r²SCAN run on In₄GeS₄ (No. 205) finished: high-frequency relative permittivity = 7.39, ionic permittivity = 4.26, n = 2.72, birefringence = 0.000, sub-gap reflectivity R = 0.214, clamped-ion polarisability = 37.8 Å³ per formula unit
r2SCAN + spin-orbit coupling run on Cd₂TeSe (No. 160), hole-type charge carriers (remark: The undoped crystal's own electrons and holes change the coefficient by 10 μV/K or more up to 10¹⁸ per cm³ at 600 K and up to 10¹⁹ at 900 K, and the second set's often at heavier doping and lower temperature too. Those values, of which some even have their sign reversed, hang on the gap, and on giving electrons and holes the same relaxation time. r2SCAN usually makes a gap too narrow. HSE06 gives these bands a gap of 0.77 eV) finished: 900 K Seebeck coefficient when doped to 1e+18 carriers per cubic centimeter = -61 uV/K, 900 K Seebeck coefficient when doped to 1e+19 carriers per cubic centimeter = 332 uV/K, 900 K Seebeck coefficient when doped to 1e+20 carriers per cubic centimeter = 203 uV/K, 900 K Seebeck coefficient when doped to 1e+21 carriers per cubic centimeter = 80 uV/K
r2SCAN+rVV10 run on antiperovskite SnSr₃O (No. 221) finished: density of states at the Fermi level with spin-orbit coupling = 0.003 per eV per atom
r²SCAN run on La₂GeMoO₈ (No. 82) finished: E_form = -2.87 eV per atom
r²SCAN run on Ba2LaTaO6 (R-3) finished: mean on-site interatomic force constant (IFC) for Ba = 87 N/m, mean on-site interatomic force constant (IFC) for La = 213 N/m, mean on-site interatomic force constant (IFC) for Ta = 431 N/m, mean on-site interatomic force constant (IFC) for O = 149 N/m
r²SCAN run on RuTiSr₂O₆ (No. 87) finished: phonon free energy at 50 K = 59 meV atom⁻¹, phonon free energy at 100 K = 57 meV atom⁻¹, phonon free energy at 200 K = 47 meV atom⁻¹, phonon free energy at 298 K = 29 meV atom⁻¹, phonon free energy at 600 K = -65 meV atom⁻¹, phonon free energy at 1000 K = -246 meV atom⁻¹
r2SCAN and r2SCAN+rVV10 run on ZnGa2Te2Se2 (C2) finished: high-frequency relative permittivity = 8.01, ionic permittivity = 2.89, n = 2.83, birefringence = 0.073, sub-gap reflectivity R = 0.228, clamped-ion polarisability = 31.6 Å³ per formula unit
r²SCAN run on V₃CrGaSe₈ (No. 160) finished: mean on-site interatomic force constant (IFC) for Ga = 143 N/m, mean on-site interatomic force constant (IFC) for Cr = 152 N/m, mean on-site interatomic force constant (IFC) for V = 155 N/m, mean on-site interatomic force constant (IFC) for Se = 129 N/m
r2SCAN+rVV10 run on ScY₂LaSe₆ (No. 146), at 600 K finished: cubic-to-harmonic force ratio in percent at classical thermal displacements = 28, % of heat-carrying phonon scattering from 4ph processes = 15, percentage of κ_lat carried by phonon coherences = 30
r2SCAN + spin-orbit coupling run on AlGaCu₂Se₂S₂ (No. 5), hole-type charge carriers finished: 600 K Seebeck coefficient when doped to 1e+18 carriers per cubic centimeter = 702 uV/K, 600 K Seebeck coefficient when doped to 1e+19 carriers per cubic centimeter = 504 uV/K, 600 K Seebeck coefficient when doped to 1e+20 carriers per cubic centimeter = 314 uV/K, 600 K Seebeck coefficient when doped to 1e+21 carriers per cubic centimeter = 157 uV/K
r²SCAN run on Rh₂YB₂C (No. 139) finished: maximum phonon frequency = 1278 cm⁻¹, average phonon frequency ⟨ω⟩ = 356 cm⁻¹, first-moment Debye temperature = 683 K, width of the widest forbidden frequency range between phonon bands = 396 cm⁻¹, zero-point energy = 66.2 meV atom⁻¹, specific heat capacity at constant volume c_V (T = 298 K) = 0.354 J/g·K
r²SCAN run on Ni₂ScSi₂ (No. 139) finished: electron-phonon coupling parameter λ_ep = 0.35, relative contribution of the three lowest phonon branches to λ = 36 %, superconducting T_c = 0.13 K, anisotropic superconducting transition temperature = 0.25 K, critical temperature T_c estimated with McMillan's equation = 0.15 K, critical temperature T_c estimated with the Allen–Dynes equation = 0.15 K